Computed values

[r2SCAN+rVV10] Ru(EtCp)2 adsorbed on Mo(110), with half a layer of O in threefold hollows (2×1), coverage 0.89 per nm², intact: shortest bond length between an C atom of the adsorbate and an Mo atom of the surface = 2.99 Å, maximum change in C–C bond length upon adsorption = 0.021 Å, largest Δr(Ru–C) upon adsorption = 0.020 Å